Simulation summary

Calculations on the Sn_{Ge} defect (next to 1 Ge, 3 Pd and 5 Zr) in Zr2PdGe2 (space group C2/m, #12) (site fraction 1/12) with vdW-DF3-opt1 yield a mean density of states in a window of roughly ±0.4 eV centred on E_F of 0.520 states/eV per atom.
Calculations on HfWO4(110) surface (space group I41md, #109) (7.2-Å-thick slab) with r2SCAN meta-GGA yield an average nearest-neighbor distance of 1.923 angstrom, a slab thickness between the outermost nuclei of 7.074 angstrom and a shortest nearest-neighbor distance of 1.813 angstrom.
Calculations on CoCu6Al(11-20) surface (space group R-3m, #166) (8.0-Å-thick slab) with DFT (PBEsol) yield a mean density of states in a window of roughly ±0.2 eV centred on E_F of 0.716 states/eV per atom, a spin polarisation in the vicinity of the Fermi level of -47.03 % and a maximum local spin moment of 1.629 μB.
With r2SCAN+D3(BJ), we obtain for a sheet of ZrSe2I2 (space group C2/m) (1 layer) a formation energy of -1.12 eV per atom.
With EV93, we obtain for In2F3(010) surface (space group C2/m, #12) (6.5-Å-thick slab) an E_vac − E_CBM of 3.38 eV.
Calculations on ordered Co2FeSi0.75Ge0.25 (space group Pm-3m, #221) with DFT (PBEsol) yield a mass density of 8.184 g/cm³, an average nearest-neighbor distance of 2.398 angstrom, an a-axis lattice constant of 5.570 angstrom, an avg. distance from Si to its 8 NNs of 2.403 angstrom and an avg. distance from Ge to its 8 NNs of 2.439 angstrom.
Calculations on Si substituting for Ga in GaAl3Sb4 (space group Pm) (1 in 4) with PET-OMat-S (machine-learned potential) yield an energy of substitution of 1.05 eV.
With MACE-MPA-0+D3(BJ) (machine-learned potential), we obtain for InGa2TeSe2 (space group Cm, #8) a compression modulus of 30 GPa.
With HSE06 hybrid DFT, we obtain for a two-dimensional structure of ordered WSe0.5Te1.5 (remark: doubtful) an E_vac − E_CBM of 3.41 eV.
Calculations on the Sb_{Hf} (q = 0) defect in HfSbSe4 (space group C2/m, #12) (36 atoms per supercell) with rVV10 yield a mean density of states in a window of roughly ±0.4 eV centred on E_F of 0.460 states/eV per atom.
Calculations on the Fe_{Al} defect (next to 6 Al, 3 Co, 2 Rh and 3 Ru) in RuRhCoAl3 (space group P3m1, #156) (site fraction 1/18) with r2SCAN+rVV10 (remark: doubtful) yield a mean density of states in a window of roughly ±0.4 eV centred on E_F of 0.228 states/eV per atom, a spin polarisation in the vicinity of the Fermi level of 1.77 %, a total magnetic moment per cell of 4.23 μB and a maximum local spin moment of 3.234 μB.
With N12-SX, we obtain for a two-dimensional structure of CoTeBr (space group C2/m, #12) (N = 5 layers) a computed band-gap energy of 1.45 eV.
With DFT (PBEsol), we obtain for the Nd_{La} defect in Ba2LaNbO6 (space group C2/m, #12) (site fraction 1/4) a total magnetic moment per cell of 3 μB and a maximum local spin moment of 2.841 μB.
Calculations on the O_{N} defect (site 1 of 9) in BiN9 (space group P-1, #2) (site fraction 1/36) with PBEsol+D3(BJ) yield a computed largest eigenvalue gap in the neighborhood of the Fermi level of 1.902 eV and a computed highest occupied to lowest unoccupied eigenvalue gap of 0.000 eV.
Calculations on PdGaAl (space group I4mm, #107) with SevenNet-l3i5 (machine-learned potential) yield an elastic stiffness constant C44 of 32.50 GPa and a Poisson's ratio (Voigt–Reuss–Hill average) of 0.452.
Calculations on FeCo2Pt5Ni2 (space group P4/mmm, #123) with DFT (PBEsol) yield a lowest zone-centre optic mode frequency (negative when imaginary) of 47.93 1/cm.
With SevenNet-l3i5 (machine-learned potential), we obtain for the Pb_{Sc} defect in Y2ScAlO6 (space group R-3, #148) (site fraction 1/4) an energy of substitution of 8.17 eV.
With r2SCAN meta-GGA, we obtain for a two-dimensional structure of NbW2S5Te (space group Cm, #8) (N = 2 layers) a computed band-gap energy of 0.00 eV.
Calculations on the (10-10) surface of ScOsGe (space group P-62m) (12.0 Å film) with HSE06 hybrid DFT (remark: doubtful: it includes the strain energy of another functional's geometry) yield a surface energy per unit area of 2.36 J/m².
Calculations on Hf2Nb2C3(001) surface (space group C2/m, #12) (5.3-Å-thick slab) with HSE06 hybrid DFT yield a vacuum work function of 3.62 eV.
Calculations on ordered In0.6Al0.4As0.2Sb0.8 (space group C2, #5) with DFT (PBEsol) yield a computed largest eigenvalue gap in the neighborhood of the Fermi level of 0.288 eV and a computed highest occupied to lowest unoccupied eigenvalue gap of 0.288 eV.
With PET-OMat-S (machine-learned potential), we obtain for TiNb2Si5Ge (space group C2, #5) a formation energy of -0.50 eV per atom.
With r2SCAN meta-GGA, we obtain for the Al_{Si} defect (site 7 of 8) in ordered Hf0.375Ti0.625Si (space group Pm, #6) (with 6.25% aluminum) a mean density of states in a window of roughly ±0.4 eV centred on E_F of 0.364 states/eV per atom.
Calculations on Si substituting for B in CdB2GeO6 (space group R-3) (1 in 8) with r2SCAN meta-GGA yield a computed largest eigenvalue gap in the neighborhood of the Fermi level of 3.419 eV and a computed highest occupied to lowest unoccupied eigenvalue gap of 0.000 eV.
With DFT-LDA, we obtain for KLiTlSb (space group R3m) (remark: doubtful: the gap is so narrow that the bands may be inverted) an effective mass of electrons of 0.27 m₀.
Calculations on Se substituting for Zn in spinel ZnGa2O4 (space group Fd-3m) (12.5% Se) with HSE06 hybrid DFT yield a computed largest eigenvalue gap in the neighborhood of the Fermi level of 2.381 eV and a computed highest occupied to lowest unoccupied eigenvalue gap of 2.381 eV.
Experiment gives CeTiGe (tetragonal, P4/nmm) a band gap of 0 eV (a metal, no gap). Calculations on CeTiGe (space group I4/mmm, #139) with HISS yield a computed band-gap energy of 0.00 eV.
With HSE06 hybrid DFT, we obtain for a neutral O vacancy (2-fold site) in CaGa2As2O7 (space group R32) (36-atom cell, from the pure elements) a defect formation energy of 3.32 eV.
Calculations on the (100) surface of Au3Ag2In2 (space group C2/m) (9.2 Å film) with r2SCAN meta-GGA (remark: doubtful: it includes the strain energy of another functional's geometry) yield a surface energy per unit area of 0.81 J/m².
With DFT-LDA, we obtain for the Ga_{Se} (q = 0) defect (site 6 of 7) in ordered Ga0.875Al0.125Se0.875S0.125 (space group P3m1, #156) (48 atoms per supercell) (remark: doubtful) a total magnetic moment per cell of 0.028 μB and a maximum local spin moment of 0.003 μB.
Calculations on Cd2HgTe3 (space group Cm, #8) with r2SCAN meta-GGA yield a computed largest eigenvalue gap in the neighborhood of the Fermi level of 0.568 eV and a computed highest occupied to lowest unoccupied eigenvalue gap of 0.568 eV.
With MVS, we obtain for trirutile MgBi2O6(001) surface (14.7-Å-thick slab) a VBM depth below vacuum of 7.00 eV.